Computed values

## a single Cu adatom on two layers of pseudomorphic Cu on Rh(111)
RPBE results
remark: the same calculation in r2SCAN+rVV10 missed its lab check on metal adatoms; the program warned about an electronic state; the added element's arrangement is assumed
adatom adsorption energy, E_ads = E(slab+atom) − E(slab) − E(atom): -2.320 eV

## single Mo atom adsorbed on Mo(211)
RPBE results
remark: the same calculation in r2SCAN+rVV10 missed its lab check on metal adatoms
adatom adsorption energy, E_ads = E(slab+atom) − E(slab) − E(atom): -4.872 eV

## adsorbed W monomer on S-modified Ru(0001) (¼ ML S)
RPBE results
remark: the same calculation in r2SCAN+rVV10 missed its lab check on metal adatoms; the added element's arrangement is assumed
adatom adsorption energy, E_ads = E(slab+atom) − E(slab) − E(atom): -5.979 eV

## isolated Ru adatom on strained Cu(110) (in-plane ε_xx = ε_yy = −1.5%)
RPBE results
remark: the same calculation in r2SCAN+rVV10 missed its lab check on metal adatoms
adatom adsorption energy, E_ads = E(slab+atom) − E(slab) − E(atom): -3.702 eV

## single rhodium atom on the (100) face of tantalum
PBEsol results
remark: the same calculation in r2SCAN+rVV10 missed its lab check on metal adatoms
adatom adsorption energy, E_ads = E(slab+atom) − E(slab) − E(atom): -8.110 eV

## isolated Zn atom on a single MoS2 layer
PBEsol results
remark: the same calculation in r2SCAN+rVV10 missed its lab check on metal adatoms
adatom adsorption energy, E_ads = E(slab+atom) − E(slab) − E(atom): -0.158 eV

## a single Re adatom on W(211)
RPBE results
remark: the same calculation in r2SCAN+rVV10 missed its lab check on metal adatoms
adatom adsorption energy, E_ads = E(slab+atom) − E(slab) − E(atom): -6.386 eV

## single Ru adatom on the Co_0.75In_0.25 top layer of Co(0001)
r2SCAN+rVV10 results
remark: this method missed its lab check on metal adatoms; the adatom is metastable, as it's lower once it enters or rearranges the surface; the added element's arrangement is assumed
adatom adsorption energy, E_ads = E(slab+atom) − E(slab) − E(atom): -5.221 eV

## a single Si adatom on Si(111), with one H on each top Si atom
HSE06+D3(BJ)//r2SCAN+rVV10 results
remark: not checked against measurements; it has partly or wholly broken a bond of the surface
adatom adsorption energy, E_ads = E(slab+atom) − E(slab) − E(atom): -2.573 eV